Calculated properties

| formula | space group | system | functional | remark | result | experiment |
|---|---|---|---|---|---|---|
| HfRuC | P-62m | - | DFT (PBE) | - | E_f -0.31 eV/atom | - |
| Mg2CdPb | Pmm2, orthorhombic | -3% biaxial strain in the (100) plane | DFT (PBE) | - | average volume per atom 24.3 Å³/atom | - |
| LaLiH2F2 | R3m, rhombohedral | at 8 GPa | PET-OMat-S (machine-learned potential) | - | average volume per atom 11.0 Å³/atom | - |
| BeZn2 | Amm2, orthorhombic | +0.5% biaxial strain in the (100) plane | MACE-MPA-0 (machine-learned potential) | - | energy relative to the unstrained structure 0.231 meV atom⁻¹; mean biaxial stress (tension positive) 0.602 GPa | - |
| SnGeO3 | C2/m, monoclinic | +1.5% biaxial strain in the (001) plane, other dimensions held | r2SCAN+D3(BJ) | - | average nearest-neighbour interatomic distance 1.931 Å; d_min(Sn–first shell) 2.108 Å; longest Sn bond length in the first coordination shell 2.136 Å | - |
| Na3Cl2Br | I4/mmm, tetragonal | +1% biaxial strain in the (110) plane | PW91 | without LO-TO splitting | maximum zone-center phonon frequency (no LO-TO splitting) 183 1/cm | - |
| ordered Hf0.5Zr0.5S2 | P-3m1, trigonal | - | PBE+D3(BJ) | - | wavenumber of the lowest-lying optical phonon at the Brillouin zone centre (negative if imaginary) 29.61 1/cm; ε∞ (isotropic average) 9.588; n_avg (long-wavelength limit, mean over directions) 3.096 | - |
| Ba4Ti3O10 | Cmce, orthorhombic | at 9 GPa | rigid-ion Morse (force field) | - | average volume per atom 13.1 Å³/atom | - |
| 2H-PbI2 | P-3m1 | -0.75% biaxial strain in the (0001) plane | GW (G0W0@LDA) | - | calculated E_gap 3.12 eV | unstrained PbI2 (hexagonal, P-3m1): band gap = 2.3 eV (300 K, direct) |
| CuNi2O3 | C2/m | -1.6% uniaxial strain along [001] | DFT (PBEsol) | - | magnetization M 0.06 μ_B/atom | - |
| ZrNbN2 | P3m1 | - | DFT-LDA | - | cell length a 3.283 Å; cell parameter along the c axis 5.857 Å; calculated density 6.443 g cm⁻³; average nearest-neighbour interatomic distance 2.024 Å; d_min(N–first shell) 1.978 Å; longest N bond length in the first coordination shell 2.118 Å | - |
| orthorhombic iron disulphide | - | -2% biaxial strain in the (001) plane | PET-OMAD-S (machine-learned potential) | - | wavenumber of the lowest-lying optical phonon at the Brillouin zone centre (negative if imaginary) 205.0 1/cm | - |